With r²SCAN+rVV10, we obtain for H interstitial inside the layer of free-standing monolayer 2H-WSe$_{2}$ (remark: such values missed their lab check) a (+/0) charge transition level above the VBM of 1.10 eV, a (+/0) charge transition level below the CBM of 0.60 eV, a position of the +1/0 defect transition level relative to E$_{vac}$ of -4.24 eV, a (0/-) charge transition level above the VBM of 1.91 eV, a (0/-) charge transition level below the CBM of -0.21 eV and a position of the 0/-1 defect transition level relative to E$_{vac}$ of -3.43 eV. Calculations on the point defect $\mathrm{Cl_{i}}$ in rhombohedral aluminum fluoride with HSE06 (remark: a lower state may be missing; the host's gap may be too narrow; the guest may have taken a host atom's site; this method missed its lab check) yield a (0/-) charge transition level above the VBM of 5.26 eV and a (0/-) charge transition level below the CBM of 5.28 eV. Calculations on $\mathrm{Mg_{Si}}$-$\mathrm{V_{C}}$ in 4H-silicon carbide (C_h–Si_k site pair, total magnetization 0 μ_B (q = 0) and 1 μ_B (q = -1)) with r²SCAN (remark: this method missed its lab check) yield a (0/-) charge transition level above the VBM of 1.83 eV and a (0/-) charge transition level below the CBM of 0.77 eV. With DD-RSH-CAM, we obtain for interstitial F in WO3 in P21/c (remark: a lower state may be missing; the guest may have taken a host atom's site; a charge may not be stable; this method missed its lab check) a (3+/2+) charge transition level above the VBM of 2.15 eV and a (3+/2+) charge transition level below the CBM of 1.72 eV. With DD-r²SCAN, we obtain for Al on Si's site next to Al on Si's site in diamond cubic Si in Fd-3m (in its lowest form at each charge) (remark: the pair may not be bound) a (-/2-) charge transition level above the VBM of 1.04 eV, a linear pressure coefficient of ε(-1/-2) − E$_{VBM}$ of -2 meV/GPa and a pressure coefficient of the (-1/-2) transition level relative to the conduction band, as depth below the CBM of -15 meV/GPa. With r²SCAN+rVV10, we obtain for S site substituted by NH in free-standing 2D 1T-HfS$_{2}$ (remark: such values missed their lab check) a (2+/0) charge transition level above the VBM of -0.73 eV, a (2+/0) charge transition level below the CBM of 2.36 eV and a position of the +2/0 defect transition level relative to E$_{vac}$ of -7.44 eV. With DD-RSH-CAM, we obtain for interstitial Ru in CaF2 in Fm-3m (remark: a lower state may be missing; less sure for a partly filled d or f shell; a charge may not be stable; the host's gap may be too wide; this method missed its lab check) a (0/-) charge transition level above the VBM of 11.45 eV, a (0/-) charge transition level below the CBM of 1.89 eV, a (-/2-) charge transition level above the VBM of 11.59 eV and a (-/2-) charge transition level below the CBM of 1.75 eV. With HISS, we obtain for $\mathrm{B_{Si}}$-$\mathrm{H_{i}}$ in beta-silicon nitride (total magnetization (μB): 0 for q = 0, 1 for q = -1, metastable minimum for q = -1) (remark: it has rearranged away from the named sites; one charge is never the lowest (negative U); this method missed its lab check) a (0/-) charge transition level above the VBM of 5.79 eV and a (0/-) charge transition level below the CBM of 0.84 eV. Calculations on the point defect $\mathrm{O_{i}}$ in beta-gallium oxide in C2/m, monoclinic (lowest-energy structure taken separately for each charge) with HSE06 (remark: not checked against measurements) yield a (+/0) charge transition level above the VBM of 1.46 eV, a linear pressure coefficient of ε(+1/0) − E$_{VBM}$ of -4 meV/GPa and a pressure coefficient of the (+1/0) transition level relative to the conduction band, as depth below the CBM of 51 meV/GPa. With HSE06, we obtain for the point defect $\mathrm{Cl_{i}}$ in cuprite cuprous oxide (remark: a lower state may be missing; spin-orbit coupling matters here, and is left out; may be too deep; this method missed its lab check) a (0/-) charge transition level above the VBM of 0.95 eV and a (0/-) charge transition level below the CBM of 1.08 eV. Calculations on substitutional Sb on the B site (Sb_B) in freestanding monolayer h-BN with dielectric-dependent range-separated hybrid r²SCAN (remark: such values missed their lab check) yield a (0/-) charge transition level above the VBM of 6.81 eV and a position of the 0/-1 defect transition level relative to E$_{vac}$ of -1.04 eV. Calculations on $\mathrm{H_{i}}$-$\mathrm{H_{i}}$ in wurtzite gallium nitride (lowest-energy structure taken separately for each charge) with DD-r²SCAN (remark: the pair may not be bound; not checked against measurements) yield a (2+/0) charge transition level above the VBM of 1.99 eV, a linear pressure coefficient of ε(+2/0) − E$_{VBM}$ of -22 meV/GPa and a pressure coefficient of the (+2/0) transition level relative to the conduction band, as depth below the CBM of 60 meV/GPa. Calculations on interstitial Mo in tetragonal BaTiO3 in P4mm with DD-RSH-CAM (remark: the perfect host is probably unstable at 0 K; a lower state may be missing; less sure for a partly filled d or f shell; an unsure finite-size correction; this method missed its lab check) yield a (6+/5+) charge transition level above the VBM of 1.87 eV and a (6+/5+) charge transition level below the CBM of 2.49 eV. With HSE06, we obtain for the point defect $\mathrm{As_{Ta}}$ in B-tantalum pentoxide (remark: a charge may not be stable; the host's gap is unsure) a (+/0) charge transition level above the VBM of 0.88 eV and a (+/0) charge transition level below the CBM of 3.88 eV. Calculations on the point defect $\mathrm{N_{Si}}$ in zinc-blende Si$_{0.5}$Ge$_{0.5}$ (ordered compound, not a random alloy, M$_{tot}$(q = 0) = 1 μB, M$_{tot}$(q = -1) = 0 μB, q = -1 in a local, not global, energy minimum) with DD-r²SCAN (remark: the same atoms are lower as another defect) yield a (0/-) charge transition level above the VBM of 0.81 eV and a (0/-) charge transition level below the CBM of 0.29 eV. Calculations on the point defect $\mathrm{Al_{Mo}}$ in 2H-molybdenum disulfide in P6$_{3}$/mmc, hexagonal with G0W0 from r²SCAN + r²SCAN+rVV10 relaxation energies (remark: a charge may not be stable; a lower state may be missing; a doubtful quasiparticle; not converged with the cell's size; not checked against measurements) yield a (2-/3-) charge transition level above the VBM of 1.53 eV.